First-principles data

Bi$_{12}$MoSb$_{11}$Te$_{35}$S [P1] was studied in HSE06, where its calculated bandgap equals 0.63 eV. Within HSE06, MoPoTe [P6$_3$mc] is found to have a calculated bandgap of 1.03 eV. Within G0W0 with spin-orbit coupling, La4Pd2ThTe8 [C2] is found to have a calculated bandgap of 1.12 eV. Within r2SCAN+rVV10, Hg$_2$Mo$_3$I$_5$Br$_3$ [P$\bar{1}$] is found to have a calculated bandgap of 1.59 eV. Within r2SCAN+rVV10, AgAlI$_4$ [Pnma] is found to have a calculated bandgap of 3.20 eV. Within r2SCAN, LiMg7Sn3VO16 [P2] is found to have a calculated bandgap of 2.22 eV. Within r2SCANh, GeSiS4 [I-4] is found to have a calculated bandgap of 3.52 eV. Within HSE06, rhombohedral lanthanum oxyfluoride [R$\bar{3}$m] is found to have a calculated bandgap of 5.86 eV. Within HSE06, monoclinic strontium zinc tungstate is found to have a calculated bandgap of 4.61 eV. scheelite YLF was studied in r2SCAN+rVV10, where its calculated bandgap equals 8.89 eV. In the lab, it shows a band gap of 10.48 eV. Sc$_{10}$Mg$_5$B$_{12}$F$_3$ [P31m] was studied in r2SCAN, where its calculated bandgap equals 0.00 eV. Within HSE06, Ce$_2$Y$_2$UO$_{10}$ [R$\bar{3}$m] is found to have a calculated bandgap of 2.97 eV. Within r2SCAN, Co$_4$GeSi$_7$ [P$\bar{4}$3m] is found to have a calculated bandgap of 0.00 eV. Within HSE06, Mg$_4$(CN$_2$)N$_2$ [Pnma] is found to have a calculated bandgap of 3.28 eV. Within HSE06, Lu$_2$TeSIBr [P2$_1$/m] is found to have a calculated bandgap of 2.48 eV. Within r2SCAN, In$_7$HfGe$_7$BO$_{28}$ [P1] is found to have a calculated bandgap of 2.39 eV. Within HSE06, K$_2$PtTe$_2$ [Immm] is found to have a calculated bandgap of 1.50 eV. Within HSE06, VO(AsO$_4$)·2H$_2$O [Pc] is found to have a calculated bandgap of 3.96 eV. Within r2SCAN, hexagonal zirconium monoxide is found to have a calculated bandgap of 0.00 eV. MgPtAu4Sc2O8 [C2/m] was studied in HSE06, where its calculated bandgap equals 1.78 eV. Ti6Sn4W3MoO32 [P1] was studied in HSE06, where its calculated bandgap equals 3.05 eV. Cu$_3$Mg$_2$In$_3$Si$_4$S$_{16}$ [P$\bar{4}$] was studied in r2SCAN, where its calculated bandgap equals 1.93 eV. ZnBe3Te4 [I-42m] was studied in HSE06+D3, where its calculated bandgap equals 2.60 eV. Ti$_2$CuAu$_3$In$_2$ [P$\bar{4}$m2] was studied in HSE06, where its calculated bandgap equals 0.00 eV.